At the r2SCAN with half a core hole level, an O atom (neighbours In at 2.04 Å (which has 6 O), Zn at 2.09 Å (5 O), In at 2.23 Å (6 O), In at 2.26 Å (7 O)) in amorphous In-Ga-Zn oxide (In:Ga:Zn = 2:1:1) (defect-free, quenched sample 8, 1 eV broadening, energy scale calibrated to ZnO's measured peak) (remark: such values missed their lab check; a learned potential made the glass) shows an onset of the O K-edge absorption (where the cross-section reaches 0.25 Mb) of 531.31 eV, a centroid of the O K-edge absorption (over 528 to 548 eV) of 538.69 eV, a peak energy of the O K-edge absorption (1st of 5 peaks) of 532.9 eV, a peak energy of the O K-edge absorption (2nd of 5 peaks) of 537.1 eV, a peak energy of the O K-edge absorption (3rd of 5 peaks) of 539.0 eV and a peak energy of the O K-edge absorption (4th of 5 peaks) of 541.0 eV.
At the r2SCAN with half a core hole level, an O atom (neighbours Zn at 1.97 Å (which has 4 O), In at 2.10 Å (6 O), In at 2.27 Å (5 O), In at 2.45 Å (6 O)) in InGaZnO4 quenched into the amorphous state at 3 K ps⁻¹ (defect-free quenched configuration #8, spectral broadening 1 eV, measured ZnO peak used as the energy calibration standard) (remark: such values missed their lab check; a learned potential made the glass) shows an onset of the O K-edge absorption (where the cross-section reaches 0.25 Mb) of 531.37 eV, a centroid of the O K-edge absorption (over 528 to 548 eV) of 538.38 eV, a peak energy of the O K-edge absorption (1st of 2 peaks) of 533.2 eV and a peak energy of the O K-edge absorption (2nd of 2 peaks) of 536.5 eV.
At the LAK with a full core hole on r2SCAN geometries level, an O atom (neighbours Ga at 1.98 Å (which has 6 O), In at 2.10 Å (6 O), In at 2.14 Å (6 O)) in a-In-Ga-O (cation ratio In:Ga = 2:1) (defect-free quenched configuration #2, spectral broadening 1 eV, measured ZnO peak used as the energy calibration standard) (remark: such values missed their lab check; a learned potential made the glass) shows an onset of the O K-edge absorption (where the cross-section reaches 0.25 Mb) of 531.02 eV, a centroid of the O K-edge absorption (over 528 to 548 eV) of 538.37 eV, a peak energy of the O K-edge absorption (1st of 4 peaks) of 533.7 eV, a peak energy of the O K-edge absorption (2nd of 4 peaks) of 537.4 eV, a peak energy of the O K-edge absorption (3rd of 4 peaks) of 540.0 eV and a peak energy of the O K-edge absorption (4th of 4 peaks) of 545.6 eV.
At the r2SCAN with half a core hole level, an O atom (neighbours Ga at 1.82 Å (which has 4 O), Zn at 1.92 Å (4 O), Zn at 1.93 Å (4 O); 2.99 Å from the defect) at an O vacancy (charge 0; the missing O was bonded to 4 Zn; nearest metals Zn at 1.5 Å, Zn at 1.5 Å, Zn at 1.8 Å, Ga at 2.9 Å and Zn at 3.0 Å) in amorphous Ga-Zn oxide (Ga:Zn = 1:2) (1 eV broadening, energy scale calibrated to ZnO's measured peak) (remark: such values missed their lab check; a learned potential made the glass) shows an onset of the O K-edge absorption (where the cross-section reaches 0.25 Mb) of 532.13 eV, a centroid of the O K-edge absorption (over 528 to 548 eV) of 538.99 eV, a peak energy of the O K-edge absorption (1st of 2 peaks) of 537.0 eV and a peak energy of the O K-edge absorption (2nd of 2 peaks) of 538.2 eV.
At the LAK with a full core hole on r2SCAN geometries level, an O atom (neighbours Zn at 1.93 Å (which has 3 O), In at 2.19 Å (6 O), In at 2.20 Å (6 O), In at 2.32 Å (5 O); 2.56 Å from the defect) at an O vacancy (charge +2; the missing O was bonded to 2 In and 2 Zn; nearest metals Zn at 2.4 Å, In at 2.5 Å, Zn at 2.7 Å, In at 2.8 Å and Zn at 2.9 Å) in a-In-Zn-O (cation ratio In:Zn = 1:1) (broadened by 1 eV, energy scale aligned to the experimental peak of ZnO) (remark: such values missed their lab check; a learned potential made the glass) shows an onset of the O K-edge absorption (where the cross-section reaches 0.25 Mb) of 531.28 eV, a centroid of the O K-edge absorption (over 528 to 548 eV) of 538.43 eV, a peak energy of the O K-edge absorption (1st of 5 peaks) of 533.0 eV, a peak energy of the O K-edge absorption (2nd of 5 peaks) of 534.9 eV, a peak energy of the O K-edge absorption (3rd of 5 peaks) of 536.8 eV and a peak energy of the O K-edge absorption (4th of 5 peaks) of 538.9 eV.
According to r2SCAN with half a core hole, an O atom (neighbours Ga at 1.92 Å (which has 5 O), Zn at 2.07 Å (4 O), In at 2.12 Å (4 O), Zn at 2.25 Å (5 O); 3.31 Å from the defect) at an O vacancy (charge 0; the missing O was bonded to 3 In; nearest metals In at 1.9 Å, In at 1.9 Å, In at 2.3 Å, Zn at 3.5 Å and Zn at 3.5 Å) in a-In–Ga–Zn–O with cation ratio In:Ga:Zn = 3:1:2 (broadened by 1 eV, energy scale aligned to the experimental peak of ZnO) (remark: such values missed their lab check; a learned potential made the glass) has an onset of the O K-edge absorption (where the cross-section reaches 0.25 Mb) of 531.06 eV, a centroid of the O K-edge absorption (over 528 to 548 eV) of 538.39 eV, a peak energy of the O K-edge absorption (1st of 4 peaks) of 531.6 eV, a peak energy of the O K-edge absorption (2nd of 4 peaks) of 535.2 eV, a peak energy of the O K-edge absorption (3rd of 4 peaks) of 539.7 eV and a peak energy of the O K-edge absorption (4th of 4 peaks) of 546.4 eV.
According to LAK with a full core hole on r2SCAN geometries, an O atom (neighbours Ga at 1.84 Å (which has 5 O), Ga at 1.84 Å (4 O)) in a-In–Ga–Zn–O with cation ratio In:Ga:Zn = 2:3:1 (defect-free quenched configuration #7, spectral broadening 1 eV, measured ZnO peak used as the energy calibration standard) (remark: such values missed their lab check; a learned potential made the glass) has an onset of the O K-edge absorption (where the cross-section reaches 0.25 Mb) of 531.62 eV, a centroid of the O K-edge absorption (over 528 to 548 eV) of 538.52 eV, a peak energy of the O K-edge absorption (1st of 4 peaks) of 533.7 eV, a peak energy of the O K-edge absorption (2nd of 4 peaks) of 538.0 eV, a peak energy of the O K-edge absorption (3rd of 4 peaks) of 540.2 eV and a peak energy of the O K-edge absorption (4th of 4 peaks) of 545.7 eV.
According to r2SCAN with a full core hole, an O atom (neighbours In at 2.06 Å (which has 6 O), In at 2.07 Å (5 O), In at 2.13 Å (5 O)) in a-In-Zn-O (cation ratio In:Zn = 5:1) (defect-free quenched configuration #6, spectral broadening 1 eV, measured ZnO peak used as the energy calibration standard) (remark: such values missed their lab check; a learned potential made the glass) has an onset of the O K-edge absorption (where the cross-section reaches 0.25 Mb) of 531.36 eV, a centroid of the O K-edge absorption (over 528 to 548 eV) of 538.25 eV, a peak energy of the O K-edge absorption (1st of 3 peaks) of 533.4 eV, a peak energy of the O K-edge absorption (2nd of 3 peaks) of 536.9 eV and a peak energy of the O K-edge absorption (3rd of 3 peaks) of 539.4 eV.
According to LAK with a full core hole on r2SCAN geometries, an O atom (of a hydroxyl; neighbours Ga at 1.92 Å (which has 5 O), In at 2.18 Å (5 O); H at 0.980 Å; 0.98 Å from the defect) at interstitial H (charge +1; as a hydroxyl; nearest metals Ga at 2.5 Å, In at 2.6 Å, Zn at 2.7 Å, Ga at 2.9 Å and Ga at 3.3 Å) in a-In–Ga–Zn–O with cation ratio In:Ga:Zn = 1:3:2 (broadened by 1 eV, energy scale aligned to the experimental peak of ZnO) (remark: such values missed their lab check; a learned potential made the glass) has an onset of the O K-edge absorption (where the cross-section reaches 0.25 Mb) of 533.66 eV, a centroid of the O K-edge absorption (over 528 to 548 eV) of 539.37 eV, a peak energy of the O K-edge absorption (1st of 3 peaks) of 536.4 eV, a peak energy of the O K-edge absorption (2nd of 3 peaks) of 539.3 eV and a peak energy of the O K-edge absorption (3rd of 3 peaks) of 543.3 eV.
At the r2SCAN with a full core hole level, an O atom (neighbours Zn at 1.96 Å (which has 5 O), In at 2.09 Å (5 O), In at 2.14 Å (5 O), In at 2.40 Å (6 O)) in amorphous In-Ga-Zn oxide (In:Ga:Zn = 5:1:6) (defect-free, quenched sample 7, rearranged to a lower form, 1 eV broadening, energy scale calibrated to ZnO's measured peak) (remark: such values missed their lab check; a learned potential made the glass) shows an onset of the O K-edge absorption (where the cross-section reaches 0.25 Mb) of 531.29 eV, a centroid of the O K-edge absorption (over 528 to 548 eV) of 538.59 eV, a peak energy of the O K-edge absorption (1st of 5 peaks) of 532.9 eV, a peak energy of the O K-edge absorption (2nd of 5 peaks) of 538.1 eV, a peak energy of the O K-edge absorption (3rd of 5 peaks) of 540.5 eV and a peak energy of the O K-edge absorption (4th of 5 peaks) of 543.9 eV.
At the r2SCAN with half a core hole level, an O atom (neighbours Ga at 1.81 Å (which has 4 O), Ga at 1.82 Å (4 O), In at 2.13 Å (6 O)) in a-In-Ga-O (cation ratio In:Ga = 1:5) (defect-free quenched configuration #4, spectral broadening 1 eV, measured ZnO peak used as the energy calibration standard) (remark: such values missed their lab check; a learned potential made the glass) shows an onset of the O K-edge absorption (where the cross-section reaches 0.25 Mb) of 533.06 eV, a centroid of the O K-edge absorption (over 528 to 548 eV) of 539.42 eV, a peak energy of the O K-edge absorption (1st of 2 peaks) of 534.9 eV and a peak energy of the O K-edge absorption (2nd of 2 peaks) of 539.5 eV.
According to r2SCAN with half a core hole, an O atom (neighbours Zn at 1.96 Å (which has 4 O), Zn at 2.01 Å (4 O), Zn at 2.12 Å (5 O), In at 2.13 Å (5 O)) in a-In-Zn-O (cation ratio In:Zn = 1:3) (defect-free quenched configuration #7, spectral broadening 1 eV, measured ZnO peak used as the energy calibration standard) (remark: such values missed their lab check; a learned potential made the glass) has an onset of the O K-edge absorption (where the cross-section reaches 0.25 Mb) of 531.54 eV, a centroid of the O K-edge absorption (over 528 to 548 eV) of 538.46 eV, a peak energy of the O K-edge absorption (1st of 2 peaks) of 535.8 eV and a peak energy of the O K-edge absorption (2nd of 2 peaks) of 543.8 eV.
At the r2SCAN with half a core hole level, an O atom (neighbours Ga at 1.90 Å (which has 4 O), Zn at 2.01 Å (4 O), In at 2.17 Å (5 O), In at 2.28 Å (6 O)) in amorphous In-Ga-Zn oxide (In:Ga:Zn = 3:1:1) (defect-free, quenched sample 6, 1 eV broadening, energy scale calibrated to ZnO's measured peak) (remark: such values missed their lab check; a learned potential made the glass) shows an onset of the O K-edge absorption (where the cross-section reaches 0.25 Mb) of 532.33 eV, a centroid of the O K-edge absorption (over 528 to 548 eV) of 538.85 eV, a peak energy of the O K-edge absorption (1st of 2 peaks) of 534.5 eV and a peak energy of the O K-edge absorption (2nd of 2 peaks) of 538.0 eV.
According to r2SCAN with half a core hole, an O atom (neighbours Ga at 1.83 Å (which has 4 O), Ga at 1.88 Å (4 O), Ga at 2.11 Å (5 O)) in a-Ga-Zn-O (cation ratio Ga:Zn = 1:1) (defect-free quenched configuration #7, spectral broadening 1 eV, measured ZnO peak used as the energy calibration standard) (remark: such values missed their lab check; a learned potential made the glass) has an onset of the O K-edge absorption (where the cross-section reaches 0.25 Mb) of 532.60 eV, a centroid of the O K-edge absorption (over 528 to 548 eV) of 539.00 eV, a peak energy of the O K-edge absorption (1st of 3 peaks) of 535.7 eV, a peak energy of the O K-edge absorption (2nd of 3 peaks) of 540.4 eV and a peak energy of the O K-edge absorption (3rd of 3 peaks) of 545.4 eV.
According to r2SCAN with a full core hole, an O atom (neighbours Ga at 1.84 Å (which has 4 O), Ga at 1.87 Å (4 O), Ga at 2.04 Å (6 O)) in amorphous In-Ga-Zn oxide (In:Ga:Zn = 1:4:1) (defect-free, quenched sample 3, 1 eV broadening, energy scale calibrated to ZnO's measured peak) (remark: such values missed their lab check; a learned potential made the glass) has an onset of the O K-edge absorption (where the cross-section reaches 0.25 Mb) of 532.54 eV, a centroid of the O K-edge absorption (over 528 to 548 eV) of 538.75 eV, a peak energy of the O K-edge absorption (1st of 2 peaks) of 535.9 eV and a peak energy of the O K-edge absorption (2nd of 2 peaks) of 538.9 eV.
At the r2SCAN with half a core hole level, an O atom (neighbours Ga at 1.81 Å (which has 4 O), Ga at 1.88 Å (5 O), In at 2.14 Å (6 O)) in a-In-Ga-O (cation ratio In:Ga = 1:2) (defect-free quenched configuration #6, spectral broadening 1 eV, measured ZnO peak used as the energy calibration standard) (remark: such values missed their lab check; a learned potential made the glass) shows an onset of the O K-edge absorption (where the cross-section reaches 0.25 Mb) of 532.51 eV, a centroid of the O K-edge absorption (over 528 to 548 eV) of 539.40 eV, a peak energy of the O K-edge absorption (1st of 4 peaks) of 534.4 eV, a peak energy of the O K-edge absorption (2nd of 4 peaks) of 536.3 eV, a peak energy of the O K-edge absorption (3rd of 4 peaks) of 539.7 eV and a peak energy of the O K-edge absorption (4th of 4 peaks) of 545.1 eV.